First-principles data

film of fcc Pt(100) on wurtz-stannite AgCd₂GaS₄(010), lattice match 3 by r2SCAN+rVV10 → shortest film–substrate distance 2.30 Å, interfacial dipole energy 0.417 eV
Pm-3m ScPt(110) on I4/mmm Ba2SnO4(001) by r2SCAN+rVV10 → shortest film–substrate distance 2.05 Å, interfacial dipole energy 2.84 eV
film of orthorhombic Ag₃Sn(100) on rhombohedral RbTbSe₂(101̄4) by r2SCAN+rVV10 → shortest film–substrate distance 2.73 Å, interfacial dipole energy 1.23 eV
film of cubic YSe(100) on hexagonal BeO(112̄0) by r2SCAN+rVV10 → shortest film–substrate distance 2.88 Å, interfacial dipole energy 0.312 eV
P-3m1 Ag2F(01-11) on Pbca ZnSb(001) by r2SCAN+rVV10 → shortest film–substrate distance 1.98 Å, interfacial dipole energy 0.288 eV
film of fcc Ag(111) on orthorhombic SrH₂(001) by r2SCAN+rVV10 → shortest film–substrate distance 1.95 Å, interfacial dipole energy 2.52 eV
film of 1T-PdTe₂(0001) on trigonal BaZnO₂(0001), lattice match 2 by r2SCAN+rVV10 → shortest film–substrate distance 1.98 Å, interfacial dipole energy 0.728 eV
film of tetragonal Pd₄S(100) on rhombohedral MoS₂(0001) by r2SCAN+rVV10 → shortest film–substrate distance 2.30 Å, interfacial dipole energy 0.0390 eV
film of fcc Au(111) on tetragonal RbAlF₄(001) by r2SCAN+rVV10 → shortest film–substrate distance 3.59 Å, interfacial dipole energy 0.386 eV
film of tetragonal Ta₂Ni(101) on cubic HfO₂(110) by r2SCAN+rVV10 → shortest film–substrate distance 2.07 Å, interfacial dipole energy 1.83 eV
Fm-3m NbN(100) on Pnma SrH2(001) by r2SCAN+rVV10 → shortest film–substrate distance 1.97 Å, interfacial dipole energy 1.85 eV
film of hexagonal Zr(0001) on monoclinic As₂S₃(010) by r2SCAN+rVV10 → shortest film–substrate distance 2.46 Å, interfacial dipole energy -0.593 eV